Q: What does PET-OMat-S (machine-learned potential) give for a Ge substitutional on Sn in La$_{5}$AuSn$_{2}$ [#55] (1 in every 8 substituted)?
A: The energy of substitution is 0.12 eV.

Q: What does DFT (r2SCAN) give for Cs$_{2}$LiSb [#63]?
A: The computed largest spacing between adjacent energy levels near the Fermi level is 1.349 eV and the computed occupied-unoccupied gap is 1.349 eV.

Task: estimate the DFT (r2SCAN) result for the (11-20) surface of Li2MgZnN2 [R3m] (5.2 Å film).
Answer: electron affinity (EA) 2.75 eV

Q: What does DFT (r2SCAN) give for a (100) thin film of BaZn$_{2}$Sb$_{2}$ (thickness: approx. 13 Å, indexing: ordered cell, substitution: Cu for outermost Zn)?
A: The computed band gap is 0.00 eV.

Q: What does DFT (PBEsol) give for Sc$_{6}$AlN$_{7}$ [#12]?
A: The formation energy is -1.91 eV/atom.

Q: What does hybrid DFT (HSE06) give for a neutral Cu vacancy in CsCu4S3 [P4/mmm] (32-atom cell, from the pure elements) (remark: doubtful: it includes the strain energy of another functional's geometry)?
A: The E$_{f}$ is 1.05 eV.

Task: estimate the AM05 result for a (101)-oriented scheelite-type calcium molybdate surface (9.5 Å thin film).
Answer: electron affinity (EA) 2.04 eV

Task: estimate the hybrid DFT (HSE06) result for a (11-20)-oriented Hf$_{10}$Ga$_{6}$N surface [#162] (7.9 Å thin film).
Answer: electronic DOS in a window of about ±0.2 eV centered on the Fermi energy 0.611 states/eV per atom

Task: estimate the r²SCAN+D4 result for the (010) surface of BeHg4Te5 [Cm] (6.7 Å film).
Answer: electron affinity (EA) 3.97 eV

Task: estimate the PET-MAD-S 1.6 (machine-learned potential) result for Pt$_{2}$AuGa$_{2}$ [#127].
Answer: elastic constant C$_{44}$ 36.28 GPa, Hill-averaged Poisson ratio 0.383, speed of sound (longitudinal, polycrystalline) 3.626 km/s, polycrystalline transverse sound velocity 1.577 km/s and elastic-constant Debye temperature T$_{D}$ 210.9 K

Q: What does DFT (LDA) give for a (110)-oriented TiRuFeAl surface [#216] (8.4 Å thin film)?
A: The electronic DOS in a window of about ±0.2 eV centered on the Fermi energy is 0.926 states/eV per atom, the degree of spin polarisation around E$_{F}$ is -36.40 % and the max. atomic spin moment m$_{s}$ is 1.796 Bohr magnetons.

Task: estimate the HISS result for Sc4CSb2 [I4/mmm].
Answer: electronic DOS in a window of about ±0.4 eV centered on the Fermi energy 0.636 states/eV per atom

Q: What does DFT (r2SCAN) give for an Ag substitutional on Au (site 3 of 3) in Ca$_{2}$Au$_{4}$Zn$_{3}$Ga [#21] (1 in every 12 substituted) (remark: doubtful: the cells may differ in a second way, such as a distortion that only some of them made, so their differences needn't come from the stated change)?
A: The electronic DOS in a window of about ±0.4 eV centered on the Fermi energy is 0.390 states/eV per atom.

Task: estimate the DFT (r2SCAN) result for MgTi$_{4}$Rh$_{5}$ [#123].
Answer: electronic DOS in a window of about ±0.2 eV centered on the Fermi energy 0.918 states/eV per atom

Q: What does revTPSS give for a neutral vacant C site (site 1 of 3) in Hf$_{4}$TaC$_{5}$ [#166] (pure-element reservoirs, 30-atom supercell) (remark: doubtful: it includes the strain energy of another functional's geometry)?
A: The E$_{f}$ is 1.57 eV.

Task: estimate the DFT (PBEsol) result for a Cd substitutional on Cu in MgCu$_{2}$SnSe$_{4}$ [#31] (1 in every 8 substituted).
Answer: computed largest spacing between adjacent energy levels near the Fermi level 0.641 eV and computed occupied-unoccupied gap 0.000 eV

Task: estimate the GW (G0W0 from PBE) result for Ga$_{2}$PSb [#8].
Answer: computed E$_{g}$ (direct) 1.074 eV

Task: estimate the MACE-MPA-0 (machine-learned potential) result for Fe$_{3}$Co$_{2}$Ga [#12].
Answer: bulk elastic modulus 183 GPa

Task: estimate the DFT (r2SCAN) result for Be$_{2}$GeSiP$_{4}$ [#82].
Answer: elastic constant C$_{33}$ 172.6 GPa, elastic constant C$_{44}$ 88.90 GPa, Hill-averaged Poisson ratio 0.193, speed of sound (longitudinal, polycrystalline) 8.103 km/s, polycrystalline transverse sound velocity 4.997 km/s and elastic-constant Debye temperature T$_{D}$ 637.5 K

Task: estimate the DFT (PBEsol) result for a Br substitutional on Se in Y$_{5}$NiSe$_{4}$ [#87] (1 in every 12 substituted).
Answer: electronic DOS in a window of about ±0.4 eV centered on the Fermi energy 0.589 states/eV per atom

Q: What does DFT (r2SCAN) give for the (010) surface of Ti3MoC4 [C2/m] (6.1 Å film)?
A: The workfunction is 4.00 eV.

Task: estimate the DFT (r2SCAN) result for a neutral H interstitial in Mo2CSi [P-6m2] (36-atom cell).
Answer: largest atomic shift in the host crystal 0.077 Å

Task: estimate the DFT (r2SCAN) result for LaAu$_{2}$ZnGa [#22].
Answer: elastic-constant Debye temperature T$_{D}$ 146.8 K

Task: estimate the r²SCAN+rVV10 result for TlGeVCl$_{6}$ [#149].
Answer: max. atomic spin moment m$_{s}$ 1.871 Bohr magnetons